Simulation summary

unmodified (101̄0) surface of B4-type (wurtzite) ZnO, reaction Zn(Me2amd)* + H(Me2amd)(g) → Zn(Me2amd)2* + H* (on O) (Me2amd = N,N'-dimethylacetamidinate) at a top Zn atom (originally bonded to 3 O), 1.34 nm² surface cell by RPBE//r2SCAN+rVV10 (remark: not checked against measurements; a state may be metastable; crowded by its periodic images) → reaction energy for uptake of the ligand -0.45 eV
HfF4(100), reaction Hf(Me2amd)2* + F* + H(Me2amd)(g) → Hf(Me2amd)3* + HF(g) (Me2amd = N,N'-dimethylacetamidinate) at a top Hf atom (originally bonded to 6 F), 1.52 nm² cell by r2SCAN+rVV10 (remark: not checked against measurements; a state may be metastable) → reaction energy for uptake of the ligand 1.01 eV
InF3(01-12), reaction InBr* + F* + HBr(g) → InBr2* + HF(g) at a top In atom (originally bonded to 6 F), 1.17 nm² cell by HSE06-D3(BJ)//r2SCAN+rVV10 (remark: not checked against measurements; a state may be metastable) → reaction energy for uptake of the ligand -0.21 eV
GaF₃(011̄2) surface at a six-coordinate site, reaction Ga* + F* + Hacac(g) → Ga(acac)* + HF(g) at a top Ga atom (originally bonded to 6 F), 2.01 nm² surface cell by r2SCAN+rVV10 (remark: not checked against measurements) → reaction energy for uptake of the ligand -1.24 eV
amorphous Al₂O₃ surface with an F coverage of 7.2 nm⁻², reaction Al* + F* + CH4(g) → Al(CH3)* + HF(g) at a top Al atom (originally bonded to 2 O and 2 F), 1.11 nm² surface cell by HSE06-D3(BJ)//r2SCAN+rVV10 (remark: not checked against measurements; one patch of a glass that a learned potential made; the surface is metastable, as it has a lower form) → reaction energy for uptake of the ligand 1.74 eV
β-ZrF4(100), reaction Zr(THF)* + THF(g) → Zr(THF)2* at a top Zr atom (originally bonded to 6 F), 1.54 nm² cell by r2SCAN+rVV10 (remark: not checked against measurements) → reaction energy for uptake of the ligand -1.04 eV
Cu(111) with an adatom, reaction Cu* + Htfac(g) → Cu(tfac)* + 0.5 H2(g) (tfac = trifluoroacetylacetonate) at the added Cu atom (originally bonded to 3 Cu), 1.37 nm² cell by rev-vdW-DF2//r2SCAN+rVV10 (remark: not checked against measurements) → reaction energy for uptake of the ligand -0.83 eV
defective α-AlF₃(011̄2) surface with one AlF₃ added as an ad-unit, reaction Al* + F* + Sn(acac)2(g) → Al(acac)* + SnF(acac)(g) at the added Al atom (originally bonded to 5 F), 1.92 nm² surface cell by ωB97M-V//r2SCAN+rVV10 (remark: not checked against measurements; a state may be metastable) → reaction energy for uptake of the ligand -1.08 eV
amorphous HfO₂ surface with an F coverage of 6.7 nm⁻², reaction Hf(HCOO)* + F* + HCOOH(g) → Hf(HCOO)2* + HF(g) at a top Hf atom (originally bonded to 5 F and 1 O), 1.19 nm² surface cell by RPBE//r2SCAN+rVV10 (remark: not checked against measurements; one patch of a glass that a learned potential made; the surface is metastable, as it has a lower form) → reaction energy for uptake of the ligand 0.02 eV
HfF4(100), reaction Hf* + F* + Hacnac(g) → Hf(acnac)* + HF(g) (acnac = 4-iminopent-2-en-2-olate) at a top Hf atom (originally bonded to 6 F), 1.52 nm² cell by rev-vdW-DF2//r2SCAN+rVV10 (remark: not checked against measurements) → reaction energy for uptake of the ligand -0.94 eV
NiCl₂(101̄4) slab, reaction Ni(tfac)* + Cl* + Htfac(g) → Ni(tfac)2* + HCl(g) (tfac = trifluoroacetylacetonate) at a top Ni atom (originally bonded to 5 Cl), 1.44 nm² surface cell by r2SCAN+rVV10 (remark: not checked against measurements) → reaction energy for uptake of the ligand 0.16 eV
bare bixbyite-type In₂O₃(111), reaction In* + Htfac(g) → In(tfac)* + H* (on O) (tfac = trifluoroacetylacetonate) at a top In atom (originally bonded to 5 O), 1.78 nm² surface cell by ωB97M-V//r2SCAN+rVV10 (remark: not checked against measurements; a state may be metastable) → reaction energy for uptake of the ligand -2.38 eV
YF₃(010) slab, reaction Y(NH3)* + NH3(g) → Y(NH3)2* at a top Y atom (originally bonded to 8 F), 1.66 nm² surface cell by rev-vdW-DF2//r2SCAN+rVV10 (remark: not checked against measurements; a state may be metastable) → reaction energy for uptake of the ligand 0.57 eV
bare bixbyite Y2O3(111), reaction Y* + H(Me2amd)(g) → Y(Me2amd)* + H* (on O) (Me2amd = N,N'-dimethylacetamidinate) at a top Y atom (originally bonded to 5 O), 1.94 nm² cell by HSE06-D3(BJ)//r2SCAN+rVV10 (remark: not checked against measurements; a state may be metastable) → reaction energy for uptake of the ligand -2.17 eV
CdF₂(111) slab, reaction Cd* + F* + CH3COOH(g) → Cd(CH3COO)* + HF(g) at a top Cd atom (originally bonded to 7 F), 1.50 nm² surface cell by HSE06-D3(BJ)//r2SCAN+rVV10 (remark: not checked against measurements) → reaction energy for uptake of the ligand -0.35 eV
clean monoclinic HfO₂(1̄11) surface, reaction Hf(CH3COO)* + CH3COOH(g) → Hf(CH3COO)2* + H* (on O) at a top Hf atom (originally bonded to 6 O), 1.31 nm² surface cell by r2SCAN+rVV10 (remark: not checked against measurements; a state may be metastable) → reaction energy for uptake of the ligand -2.19 eV
MgF₂(110) slab, reaction Mg* + F* + Hhfac(g) → Mg(hfac)* + HF(g) at a top Mg atom (originally bonded to 5 F), 1.58 nm² surface cell by rev-vdW-DF2//r2SCAN+rVV10 (remark: not checked against measurements) → reaction energy for uptake of the ligand -0.41 eV
fluorinated β-Ga₂O₃(010), θ(F) = 11.6 nm⁻², reaction Ga* + N2H4(g) → Ga(N2H4)* at a top Ga atom (originally bonded to 3 F and 2 O), 1.37 nm² surface cell by r2SCAN+rVV10 (remark: not checked against measurements; the surface is metastable, as it has a lower form) → reaction energy for uptake of the ligand -2.32 eV
fluorinated anatase TiO₂(101), with 10.3 F per nm², reaction Ti* + F* + SiCl4(g) → TiCl* + SiFCl3(g) at a top Ti atom (originally bonded to 4 O and 2 F), 1.16 nm² surface cell by HSE06-D3(BJ)//r2SCAN+rVV10 (remark: not checked against measurements) → reaction energy for uptake of the ligand -0.34 eV
fluorinated (110) face of rutile-phase SnO₂ carrying 9.3 fluorine atoms per square nanometer, reaction Sn(acac)2* + F* + Sn(acac)2(g) → Sn(acac)3* + SnF(acac)(g) at a top Sn atom (originally bonded to 5 O and 1 F), 1.29 nm² surface cell by HSE06-D3(BJ)//r2SCAN+rVV10 (remark: not checked against measurements; a state may be metastable; crowded by its periodic images; sensitive to the slab's thickness) → reaction energy for uptake of the ligand 0.57 eV
CoCl₂(101̄4) with one added CoCl₂ unit, reaction Co(py)* + pyridine(g) → Co(py)2* (py = pyridine) at the added Co atom (originally bonded to 4 Cl), 1.49 nm² surface cell by RPBE//r2SCAN+rVV10 (remark: not checked against measurements; its electronic state is in doubt) → reaction energy for uptake of the ligand -0.23 eV
(0001) surface of ruthenium with one adatom, reaction Ru* + HCOOH(g) → Ru(HCOO)* + 0.5 H2(g) at the added Ru atom (originally bonded to 3 Ru), 1.57 nm² surface cell by r2SCAN+rVV10 (remark: not checked against measurements; its electronic state is in doubt) → reaction energy for uptake of the ligand -1.56 eV
amorphous SiO₂ surface with an F coverage of 4.1 nm⁻², reaction Si* + F* + H2(g) → SiH* + HF(g) at a top Si atom (originally bonded to 3 O and 1 F), 1.45 nm² surface cell by rev-vdW-DF2//r2SCAN+rVV10 (remark: not checked against measurements; one patch of a glass that a learned potential made) → reaction energy for uptake of the ligand 1.31 eV